SG4 predicts that ZnCdSb2P2 [P1] has an enthalpy of mixing ΔH_mix from the C2 end members CdSbP and ZnSbP of 5.212 meV atom⁻¹.

SG4 predicts that Zn3CdSb4P4 [P1] has an enthalpy of mixing ΔH_mix from the C2 end members CdSbP and ZnSbP of 7.475 meV atom⁻¹.